First-principles data

[r2SCAN+D3(BJ)-ATM] Ca₃Nb₂O₈ (C2/m): total (electronic + ionic) dielectric constant = 18; vs measured: Ca3Nb2O8 (phase not stated): static permittivity = 38 (ceramic, at 5.9 GHz)
[DFT (r2SCAN)] KNa₄CuO₂Se (P4/mmm), uniaxially strained by -3% along [001]: total (electronic + ionic) dielectric constant = 7
[DFT (PBEsol)] AgInC₄N₄ (P4̄3m), at p = 6 GPa: total (electronic + ionic) dielectric constant = 4
[DFT (PBEsol)] Li2AgBiBr6 (R3): total (electronic + ionic) dielectric constant = 14
[DFT (r2SCAN)] La₂Al₂SeS₃ (Pm): total (electronic + ionic) dielectric constant = 40
[r2SCAN+D4] MgZnTe2 (P-4m2), -2.25% biaxial strain in the (001) plane: total (electronic + ionic) dielectric constant = 9
[DFT (r2SCAN)] CaMg₂H₆ (P4/mmm), under biaxial strain of +1.6% in the (110) plane: total (electronic + ionic) dielectric constant = 13
[DFT (PBEsol)] SrPbF₆ (R3̄), [11̄00], [112̄0] shear strain component = +6.75% (remark: doubtful: the cells may differ in a second way, such as a distortion that only some of them made, so their differences needn't come from the stated change): total (electronic + ionic) dielectric constant = 5
[DFT (r2SCAN)] NaIBr₂ (R3̄m): total (electronic + ionic) dielectric constant = 8
[r2SCAN+D3(BJ)] K₃F₂Br (Immm): total (electronic + ionic) dielectric constant = 5
[r2SCAN+D3(BJ)-ATM] Cs2ScAlTe4 (C2): total (electronic + ionic) dielectric constant = 8
[DFT (r2SCAN)] Ca₃LaY₃O₉ (R3): total (electronic + ionic) dielectric constant = 17
[DFT (r2SCAN)] Cs₃TeO₄F (P4̄3m), under biaxial strain of +3% in the (111) plane: total (electronic + ionic) dielectric constant = 8
[DFT (PBEsol)] Cd2Si3GeO10 (P-1): total (electronic + ionic) dielectric constant = 12
[DFT (PBEsol)] LuPO₄ (P4/nbm): total (electronic + ionic) dielectric constant = 12
[DFT (PBEsol)] CsKZn2P2 (P-3m1) (remark: doubtful): total (electronic + ionic) dielectric constant = 13
[DFT (PBEsol)] BeZn₄Se₄Te (Cm) (remark: doubtful): total (electronic + ionic) dielectric constant = 10
[DFT (PBEsol)] Rb₂SnCl₆ (R3̄): total (electronic + ionic) dielectric constant = 8
[DFT (PBEsol)] K2CN2 (C2/m): total (electronic + ionic) dielectric constant = 7
[DFT (r2SCAN)] AgGaSe₂O₈ (C2/m): total (electronic + ionic) dielectric constant = 9
[DFT (r2SCAN)] ZnSe (R3m), on the lattice of ZnS: total (electronic + ionic) dielectric constant = 8; vs measured: unstrained ZnSe (zincblende, F-43m): static permittivity = 9.2
[DFT (r2SCAN)] CdInGaSe2Te2 (C2), +2.4% uniaxial strain along [001], other dimensions held: total (electronic + ionic) dielectric constant = 11
[PBEsol+U] PbHfO₃ (Ima2): total (electronic + ionic) dielectric constant = 30; vs measured: PbHfO3 (perovskite): static permittivity = 100
[DFT (r2SCAN)] CsCdClBr2 (P21/m): total (electronic + ionic) dielectric constant = 8